{"compound": "Si0.5Ge0.5(100)-(2×1), with one Cl on each dimer atom, after replacing 1.6 Cl per nm² by F", "system": "removal of one surface atom as SiF(g), 1.23 nm² cell", "method": "rev-vdW-DF2//r²SCAN+rVV10", "remark": "not checked against measurements; an upper bound; one random arrangement of the alloy", "removal energy (at the easiest site found, with any ligands taken from the surface) [eV]": 4.88}
{"compound": "HCl/Ge(100) at a coverage of 6.3 HCl per nm², starting from the clean p(2×2) buckled-dimer surface", "system": "removal of one surface atom as GeCl4(g), 1.28 nm² cell", "method": "rev-vdW-DF2//r²SCAN+rVV10", "remark": "not checked against measurements; a rebuilt layer, which a real surface needn't reach; an upper bound", "removal energy (at the easiest site found, with any ligands taken from the surface) [eV]": 2.08}
{"compound": "amorphous HfO2 with 6.7 × 10¹⁴ OH cm⁻² originally, after conversion of 5.0 × 10¹⁴ cm⁻² of them to Br", "system": "removal of one surface atom as HfBr4(g), 1.20 nm² cell", "method": "rev-vdW-DF2//r²SCAN+rVV10", "remark": "not checked against measurements; a rebuilt layer, which a real surface needn't reach; an upper bound; one patch of a glass that a learned potential made", "removal energy (at the easiest site found, with any ligands taken from the surface) [eV]": 6.16}
{"compound": "clean Al(110) surface after uptake of 4.4 F atoms/nm²", "system": "removal of one surface atom as AlF2(g), 0.90 nm² cell", "method": "RPBE//r²SCAN+rVV10", "remark": "not checked against measurements; a rebuilt layer, which a real surface needn't reach; an upper bound", "removal energy (at the easiest site found, with any ligands taken from the surface) [eV]": 2.87}
{"compound": "clean C(100)-(2×1) surface of diamond, with symmetric dimers, after uptake of 7.9 F atoms/nm²", "system": "removal of one surface atom as CF(g), 1.01 nm² cell", "method": "RPBE//r²SCAN+rVV10", "remark": "not checked against measurements; an upper bound; its electronic state is in doubt; r2SCAN+rVV10's magnetism here may be an artefact", "removal energy (at the easiest site found, with any ligands taken from the surface) [eV]": 7.76}
{"compound": "initially clean amorphous InGaZnO4 after adsorption of 6.0 HBr/nm²", "system": "removal of one surface atom as H2O(g), 1.16 nm² cell", "method": "HSE06//r²SCAN+rVV10", "remark": "not checked against measurements; a rebuilt layer, which a real surface needn't reach; an upper bound; one patch of a glass that a learned potential made", "removal energy (at the easiest site found, with any ligands taken from the surface) [eV]": 1.26}
{"compound": "clean Cu(111) surface after uptake of 6.1 H atoms/nm²", "system": "removal of one surface atom as Cu(g), 0.66 nm² cell", "method": "RPBE//r²SCAN+rVV10", "remark": "not checked against measurements; an upper bound", "removal energy (at the easiest site found, with any ligands taken from the surface) [eV]": 3.70}
{"compound": "monolayer MoS2, after adsorbing 2.9 Cl per nm²", "system": "removal of one surface atom as SCl2(g), 1.40 nm² cell", "method": "RPBE//r²SCAN+rVV10", "remark": "not checked against measurements; a rebuilt layer, which a real surface needn't reach; an upper bound; this coverage is unstable against its neighbours, or a lower structure was missed", "removal energy (at the easiest site found, with any ligands taken from the surface) [eV]": 2.42}